Simulation summary

* CdZnMg4O6 (Cm): WC (remark: doubtful: it includes the strain energy of another functional's geometry) formation energy referenced to the P31m phases of Mg5ZnO6 and ZnCd5O6 0.552 meV atom⁻¹